monoclinic lithium stannate by r2SCAN meta-GGA -> formation energy -2.06 eV per atom
rhombohedral LaGeCl [R-3m] by r2SCAN+rVV10 -> formation energy -1.69 eV per atom
tetragonal Pt2CuZn [P4/mmm] by r2SCAN meta-GGA -> formation energy -0.41 eV per atom
Sm2NiBi4 [P-4m2] by r2SCAN meta-GGA -> formation energy -0.66 eV per atom
TlPd2S3 [P-3m1] by r2SCAN+rVV10 -> formation energy -0.45 eV per atom
Chevrel-phase YMo6S8 [R-3] by r2SCAN meta-GGA -> formation energy -1.06 eV per atom
monoclinic Na5IO6 [C2/m] by r2SCAN+rVV10 -> formation energy -1.51 eV per atom
monoclinic CsLuO2 [P21/m] by r2SCAN+rVV10 -> formation energy -2.92 eV per atom
Ga2PTe [R3m] by r2SCAN+rVV10 -> formation energy -0.40 eV per atom
ZnBe3Te4 [P3m1] by r2SCAN+rVV10 -> formation energy -0.45 eV per atom
rhombohedral Au5Sn [R32] by GGA-PBE -> formation energy -0.04 eV per atom [experimental value: formation enthalpy = -34.8 kJ/mol, or -0.0601 eV/atom (ζ′, hcp)]
cubic ScCu4In [F-43m] by r2SCAN meta-GGA -> formation energy -0.30 eV per atom
tetragonal SmAuSb2 [P4/nmm] by r2SCAN+rVV10 -> formation energy -0.79 eV per atom
triclinic GdIBrCl [P-1] by r2SCAN+D4 -> formation energy -2.12 eV per atom
monoclinic Ce4H(NH2)3N4 [Cm] by GGA-PBEsol -> formation energy -0.88 eV per atom
tetragonal NpOBr [P4/nmm] by r2SCAN meta-GGA -> formation energy -2.90 eV per atom
hexagonal NbS2 (niobium disulphide) [P63/mmc] by GGA-PBE -> formation energy -1.06 eV per atom [experimental value: NbS2 (phase not stated): formation enthalpy = -356 kJ/mol, or -1.23 eV/atom (298.15 K)]
trigonal SrAl2Ge2 [P-3m1] by r2SCAN+rVV10 -> formation energy -0.49 eV per atom
rhombohedral SrYS2 [R-3m] by r2SCAN meta-GGA -> formation energy -2.33 eV per atom
tetragonal RbAcMo2O8 [I-4] by GGA-PBEsol -> formation energy -2.47 eV per atom
orthorhombic SrZrPt2 [Pmmn], spin-restricted by r2SCAN+rVV10 -> formation energy -0.91 eV per atom
orthorhombic Ba4AuGaSn2 [Amm2] by r2SCAN+rVV10 -> formation energy -0.69 eV per atom
tetragonal Tl4UO5 [I4/m] by r2SCAN meta-GGA -> formation energy -1.82 eV per atom
tetragonal Ta2NbBi [P4/nmm] by r2SCAN+rVV10 -> formation energy -0.02 eV per atom